First-principles data

[HSE06] Gd2Ti2O7 in Fd-3m, Gd 3d5/2 core level: core-level-to-VBM binding energy difference = 1179.96 eV